How well do first-principles methods describe PrSi2 (I41/amd)?

Density. Calculations give 5.16 g/cm³ with DFT-PBE and 5.15 g/cm³ with DFT (r2SCAN). In the lab it is 5.64 g/cm³ (β, X-ray) and 5.46 g/cm³ (tetragonal, 298 K).